Computed values

compound, symmetry, theory, result
Zr6IrZn5, Cmmm, r2SCAN, interband part of Im ε(ω) at a photon energy of 3 eV 13; interband part of Im ε(ω) at a photon energy of 5 eV 9.1
Zr4GeN2, Cmcm, r2SCAN, interband part of Im ε(ω) at a photon energy of 3 eV 11; interband part of Im ε(ω) at a photon energy of 5 eV 7.9
Zr3Pd4Ga4, Immm, r2SCAN, interband part of Im ε(ω) at a photon energy of 0.5 eV 77; interband part of Im ε(ω) at a photon energy of 0.75 eV 55; interband part of Im ε(ω) at a photon energy of 1 eV 40; interband part of Im ε(ω) at a photon energy of 1.25 eV 27; interband part of Im ε(ω) at a photon energy of 1.5 eV 22; interband part of Im ε(ω) at a photon energy of 2 eV 19
Ni2NbTeSe, Pnma, r2SCAN+rVV10, interband part of Im ε(ω) at a photon energy of 3 eV 12; interband part of Im ε(ω) at a photon energy of 5 eV 6.7
Sc3P2Te, P-3m1, r2SCAN, interband part of Im ε(ω) at a photon energy of 0.5 eV 0.55; interband part of Im ε(ω) at a photon energy of 0.75 eV 1.9; interband part of Im ε(ω) at a photon energy of 1 eV 13; interband part of Im ε(ω) at a photon energy of 1.25 eV 17; interband part of Im ε(ω) at a photon energy of 1.5 eV 9.7; interband part of Im ε(ω) at a photon energy of 2 eV 7.1
V3Mn, Cmcm, r2SCAN, interband part of Im ε(ω) at a photon energy of 0.5 eV 74; interband part of Im ε(ω) at a photon energy of 0.75 eV 57; interband part of Im ε(ω) at a photon energy of 1 eV 37; interband part of Im ε(ω) at a photon energy of 1.25 eV 26; interband part of Im ε(ω) at a photon energy of 1.5 eV 26; interband part of Im ε(ω) at a photon energy of 2 eV 25
Al2PtFe, P4/mmm, r2SCAN, interband part of Im ε(ω) at a photon energy of 0.5 eV 37; interband part of Im ε(ω) at a photon energy of 0.75 eV 14; interband part of Im ε(ω) at a photon energy of 1 eV 8.1; interband part of Im ε(ω) at a photon energy of 1.25 eV 10; interband part of Im ε(ω) at a photon energy of 1.5 eV 13; interband part of Im ε(ω) at a photon energy of 2 eV 16
AgHfSc, C2/m, r2SCAN, interband part of Im ε(ω) at a photon energy of 0.5 eV 54; interband part of Im ε(ω) at a photon energy of 0.75 eV 43; interband part of Im ε(ω) at a photon energy of 1 eV 39; interband part of Im ε(ω) at a photon energy of 1.25 eV 30; interband part of Im ε(ω) at a photon energy of 1.5 eV 33; interband part of Im ε(ω) at a photon energy of 2 eV 21
BaAg2Au3, Cmcm, r2SCAN, interband part of Im ε(ω) at a photon energy of 0.5 eV 37; interband part of Im ε(ω) at a photon energy of 0.75 eV 24; interband part of Im ε(ω) at a photon energy of 1 eV 30; interband part of Im ε(ω) at a photon energy of 1.25 eV 29; interband part of Im ε(ω) at a photon energy of 1.5 eV 26; interband part of Im ε(ω) at a photon energy of 2 eV 18
Au2YGe2, I4/mmm, r2SCAN, interband part of Im ε(ω) at a photon energy of 3 eV 15; interband part of Im ε(ω) at a photon energy of 5 eV 7.3
Sc2Ru2In, Immm, r2SCAN, interband part of Im ε(ω) at a photon energy of 3 eV 15; interband part of Im ε(ω) at a photon energy of 5 eV 7.8
Cu2ScSi2, I4/mmm, r2SCAN, interband part of Im ε(ω) at a photon energy of 0.5 eV 52; interband part of Im ε(ω) at a photon energy of 0.75 eV 30; interband part of Im ε(ω) at a photon energy of 1 eV 18; interband part of Im ε(ω) at a photon energy of 1.25 eV 21; interband part of Im ε(ω) at a photon energy of 1.5 eV 21; interband part of Im ε(ω) at a photon energy of 2 eV 21
Zn2Pd8Nb, C2/m, r2SCAN, interband part of Im ε(ω) at a photon energy of 3 eV 16; interband part of Im ε(ω) at a photon energy of 5 eV 5.8
Al2CuPd3, P4/mmm, r2SCAN, interband part of Im ε(ω) at a photon energy of 3 eV 7.1; interband part of Im ε(ω) at a photon energy of 5 eV 4.9
BaCu2Ge2, P4/nmm, r2SCAN, interband part of Im ε(ω) at a photon energy of 0.5 eV 44; interband part of Im ε(ω) at a photon energy of 0.75 eV 25; interband part of Im ε(ω) at a photon energy of 1 eV 21; interband part of Im ε(ω) at a photon energy of 1.25 eV 20; interband part of Im ε(ω) at a photon energy of 1.5 eV 17; interband part of Im ε(ω) at a photon energy of 2 eV 8.7
PtPdCaSi2, I-4m2, r2SCAN, interband part of Im ε(ω) at a photon energy of 3 eV 6.7; interband part of Im ε(ω) at a photon energy of 5 eV 7.5
Al3PtTa2, R-3m, r2SCAN, interband part of Im ε(ω) at a photon energy of 3 eV 15; interband part of Im ε(ω) at a photon energy of 5 eV 10
BaZr2As2O, P4/mmm, r2SCAN, interband part of Im ε(ω) at a photon energy of 0.5 eV 6.9; interband part of Im ε(ω) at a photon energy of 0.75 eV 6.4; interband part of Im ε(ω) at a photon energy of 1 eV 5.9; interband part of Im ε(ω) at a photon energy of 1.25 eV 5.7; interband part of Im ε(ω) at a photon energy of 1.5 eV 6.9; interband part of Im ε(ω) at a photon energy of 2 eV 6.1
La6RuIr2Au, R3, r2SCAN, interband part of Im ε(ω) at a photon energy of 0.5 eV 54; interband part of Im ε(ω) at a photon energy of 0.75 eV 38; interband part of Im ε(ω) at a photon energy of 1 eV 33; interband part of Im ε(ω) at a photon energy of 1.25 eV 26; interband part of Im ε(ω) at a photon energy of 1.5 eV 21; interband part of Im ε(ω) at a photon energy of 2 eV 18
Ni2V2NbTa, Amm2, r2SCAN, interband part of Im ε(ω) at a photon energy of 0.5 eV 130; interband part of Im ε(ω) at a photon energy of 0.75 eV 78; interband part of Im ε(ω) at a photon energy of 1 eV 60; interband part of Im ε(ω) at a photon energy of 1.25 eV 44; interband part of Im ε(ω) at a photon energy of 1.5 eV 42; interband part of Im ε(ω) at a photon energy of 2 eV 28
RuTa2Si2, P4/mbm, r2SCAN, interband part of Im ε(ω) at a photon energy of 3 eV 25; interband part of Im ε(ω) at a photon energy of 5 eV 12
Al4Ga2PtY, P4/mmm, r2SCAN, interband part of Im ε(ω) at a photon energy of 0.5 eV 37; interband part of Im ε(ω) at a photon energy of 0.75 eV 43; interband part of Im ε(ω) at a photon energy of 1 eV 32; interband part of Im ε(ω) at a photon energy of 1.25 eV 29; interband part of Im ε(ω) at a photon energy of 1.5 eV 26; interband part of Im ε(ω) at a photon energy of 2 eV 22
HoSe2, P4/nmm, r2SCAN, interband part of Im ε(ω) at a photon energy of 0.5 eV 2.3; interband part of Im ε(ω) at a photon energy of 0.75 eV 0.76; interband part of Im ε(ω) at a photon energy of 1 eV 0.49; interband part of Im ε(ω) at a photon energy of 1.25 eV 0.66; interband part of Im ε(ω) at a photon energy of 1.5 eV 0.86; interband part of Im ε(ω) at a photon energy of 2 eV 1.5
Ti5Al2N3, R-3m, r2SCAN, interband part of Im ε(ω) at a photon energy of 0.5 eV 47; interband part of Im ε(ω) at a photon energy of 0.75 eV 38; interband part of Im ε(ω) at a photon energy of 1 eV 30; interband part of Im ε(ω) at a photon energy of 1.25 eV 33; interband part of Im ε(ω) at a photon energy of 1.5 eV 35; interband part of Im ε(ω) at a photon energy of 2 eV 19
Sc2YAs3, Immm, r2SCAN, interband part of Im ε(ω) at a photon energy of 0.5 eV 2.6; interband part of Im ε(ω) at a photon energy of 0.75 eV 0.41; interband part of Im ε(ω) at a photon energy of 1 eV 3.1; interband part of Im ε(ω) at a photon energy of 1.25 eV 16; interband part of Im ε(ω) at a photon energy of 1.5 eV 15; interband part of Im ε(ω) at a photon energy of 2 eV 13
Ta2CSe2, R-3m, r2SCAN+rVV10, interband part of Im ε(ω) at a photon energy of 0.5 eV 43; interband part of Im ε(ω) at a photon energy of 0.75 eV 41; interband part of Im ε(ω) at a photon energy of 1 eV 27; interband part of Im ε(ω) at a photon energy of 1.25 eV 12; interband part of Im ε(ω) at a photon energy of 1.5 eV 7.3; interband part of Im ε(ω) at a photon energy of 2 eV 7.6
GaZrHf, Fmmm, r2SCAN, interband part of Im ε(ω) at a photon energy of 0.5 eV 66; interband part of Im ε(ω) at a photon energy of 0.75 eV 40; interband part of Im ε(ω) at a photon energy of 1 eV 25; interband part of Im ε(ω) at a photon energy of 1.25 eV 21; interband part of Im ε(ω) at a photon energy of 1.5 eV 16; interband part of Im ε(ω) at a photon energy of 2 eV 14
HfGeTe, P4/nmm, r2SCAN+rVV10, interband part of Im ε(ω) at a photon energy of 3 eV 14; interband part of Im ε(ω) at a photon energy of 5 eV 16
Mg5GaSn4, P4/mmm, r2SCAN, interband part of Im ε(ω) at a photon energy of 3 eV 11; interband part of Im ε(ω) at a photon energy of 5 eV 2.0
Rh2ScY, P4/mmm, r2SCAN, interband part of Im ε(ω) at a photon energy of 3 eV 7.5; interband part of Im ε(ω) at a photon energy of 5 eV 11
BiPdLa, P6_3mc, r2SCAN+rVV10, interband part of Im ε(ω) at a photon energy of 3 eV 14; interband part of Im ε(ω) at a photon energy of 5 eV 12
Ir2MgLa2, C2/c, r2SCAN, interband part of Im ε(ω) at a photon energy of 0.5 eV 61; interband part of Im ε(ω) at a photon energy of 0.75 eV 36; interband part of Im ε(ω) at a photon energy of 1 eV 27; interband part of Im ε(ω) at a photon energy of 1.25 eV 25; interband part of Im ε(ω) at a photon energy of 1.5 eV 25; interband part of Im ε(ω) at a photon energy of 2 eV 19